ZB gallium arsenide, Si_As–V_As center, charge +1, spin 1/2, about Cs symmetry, nucleus: Ga with 1 Si at 2.35 Å and 2 As at 2.42 Å, 4.32 Å from the atom with the most spin; PBEsol on HSE06 geometries (remark: this charge is never the stable one); N↑ − N↓ in the atom's Voronoi cell 0.087 electrons
orthorhombic hafnium oxide (HfO₂) (Pca2₁, No. 29), C_O–N_O center, charge 0, spin 1/2, on the O site with 4 Hf at a mean 2.18 Å and the O site with 4 Hf at a mean 2.18 Å, about C1 symmetry, nucleus: Hf with 6 O at 2.02 to 2.22 Å and 1 N at 2.41 Å, 3.62 Å from the atom with the most spin; HSE06 (remark: the electron may be partly the host's own); N↑ − N↓ in the atom's Voronoi cell 0.024 electrons; site-projected net spin of s character (PAW sphere) 0.001 electrons; p-orbital spin population in the atom's PAW sphere 0.001 electrons; d-orbital spin population in the atom's PAW sphere 0.017 electrons
4H-SiC (P63mc), Mo on Si's site, 4H polytype, charge +1, spin 1/2, on the quasi-cubic site of Si, about Cs symmetry, nucleus: Si with 4 C at 1.88 to 1.90 Å, 3.18 Å from the atom with the most spin, mean of 6 alike; DD-PBE0 on HSE06 geometries; N↑ − N↓ in the atom's Voronoi cell 0.015 electrons
diamond cubic Si (Fd-3m), Au on Si's site next to In on Si's site, charge -1, spin 1/2, about Cs symmetry, nucleus: Si with 4 Si at 2.32 to 2.36 Å, 4.7 Å from the atom with the most spin, mean of 2 alike; r2SCAN on HSE06 geometries; N↑ − N↓ in the atom's Voronoi cell 0.018 electrons
monoclinic zirconia (P2₁/c, No. 14), Ca_Zr–Ta_Zr center, charge -2, spin 1/2, about C1 symmetry, nucleus: Zr with 7 O at 2.07 to 2.27 Å, 3.46 Å from the atom with the most spin; HSE06; N↑ − N↓ in the atom's Voronoi cell 0.014 electrons; site-projected net spin of s character (PAW sphere) 0.002 electrons; d-orbital spin population in the atom's PAW sphere 0.010 electrons
ordered Hf₀.₅Zr₀.₅O₂ (Pc, No. 7), La_Hf–V_O center, polar orthorhombic phase, Hf and Zr in alternate (001) planes, charge 0, spin 1/2, on the O site with 2 Hf and 1 Zr at a mean 2.11 Å, about C1 symmetry, nucleus: O with 2 Hf at 2.08 to 2.33 Å and 2 Zr at 2.17 to 2.23 Å, 2.23 Å from the atom with the most spin; r2SCAN on HSE06 geometries; N↑ − N↓ in the atom's Voronoi cell 0.077 electrons
cubic yttrium oxide (Ia3̄, No. 206), Fe_Y center, charge +1, spin 2, on the Y site with 6 O at a mean 2.28 Å, about Ci symmetry, nucleus: Y with 6 O at 2.23 to 2.33 Å, 4.01 Å from the atom with the most spin, mean of 2 alike; DD-PBE0 on HSE06 geometries; N↑ − N↓ in the atom's Voronoi cell 0.002 electrons
A-type lanthanum oxide, Co_La center, charge 0, spin 2, about Cs symmetry, nucleus: La with 7 O at 2.37 to 2.83 Å, 3.95 Å from the atom with the most spin, mean of 2 alike; DD-PBE0 on HSE06 geometries; N↑ − N↓ in the atom's Voronoi cell 0.004 electrons
zinc-blende gallium phosphide (F4̄3m, No. 216), Te_P–V_Ga center, charge +1, spin 3/2, about C3v symmetry, nucleus: Ga with 3 P at 2.34 to 2.35 Å and 1 Te at 2.68 Å, 4.58 Å from the atom with the most spin, mean of 3 alike; DD-PBE0 on HSE06 geometries (remark: the ground state is unsure); N↑ − N↓ in the atom's Voronoi cell 0.029 electrons
w-aluminum nitride, Ca_Al–S_N center, charge +1, spin 1/2, about Cs symmetry, nucleus: Al with 4 N at 1.86 to 1.90 Å, 1.9 Å from the atom with the most spin, mean of 2 alike; PBEsol on HSE06 geometries; N↑ − N↓ in the atom's Voronoi cell -0.001 electrons
rutile titanium dioxide, Cr_Ti center, charge +1, spin 1/2, about C1 symmetry, nucleus: Cr with 6 O at 1.62 to 2.25 Å, part of the defect and with the most spin; DD-PBE0 on HSE06 geometries; N↑ − N↓ in the atom's Voronoi cell 1.081 electrons